Calculated properties

formula, space group, theory, states at the Fermi level [per eV per atom]
AgZnSb, Aem2, r2SCAN, 0.055
cubic IrPdCuSn, No. 216, r2SCAN, 0.46
orthorhombic CaSc5Pd6, No. 65, r2SCAN, 0.57
orthorhombic CaLaSi2, No. 26, r2SCAN, 0.58
tetragonal MgNi2P2, No. 139, r2SCAN, 0.41
Sr2Ni4SnGe3, P-4m2, r2SCAN, 0.56
orthorhombic YAu2In3, No. 26, r2SCAN, 0.36
Ba3Ag2In3, Cmcm, r2SCAN, 0.83